Within isotropic Eliashberg theory in r2SCAN, Hf5TaC6 (C2/m) is found to have a r2SCAN-based critical temperature within the isotropic Migdal–Eliashberg formalism of 0.0 K.
Within isotropic Eliashberg theory in r2SCAN, TiTa3 (C2/m) is found to have a r2SCAN-based critical temperature within the isotropic Migdal–Eliashberg formalism of 11.0 K.
Within isotropic Eliashberg theory in r2SCAN, NaSc3S4 (R-3m) is found to have a r2SCAN-based critical temperature within the isotropic Migdal–Eliashberg formalism of 3.0 K.
Within isotropic Eliashberg theory in r2SCAN, BC₅Hf₆ (C2/m, No. 12) is found to have a r2SCAN-based critical temperature within the isotropic Migdal–Eliashberg formalism of 0.0 K.
LaLiMg₂ (P4₂/mmc, No. 131) was studied in isotropic Eliashberg theory in r2SCAN, where its r2SCAN-based critical temperature within the isotropic Migdal–Eliashberg formalism equals 0.0 K.
Ni2Be6Si (I41/amd) was studied in isotropic Eliashberg theory in r2SCAN, where its r2SCAN-based critical temperature within the isotropic Migdal–Eliashberg formalism equals 0.0 K.
Within isotropic Eliashberg theory in r2SCAN, C₄Ti (R-3m, No. 166) is found to have a r2SCAN-based critical temperature within the isotropic Migdal–Eliashberg formalism of 0.6 K.
Within isotropic Eliashberg theory in r2SCAN, LiMo₃N₄ (R3m, No. 160) is found to have a r2SCAN-based critical temperature within the isotropic Migdal–Eliashberg formalism of 6.9 K.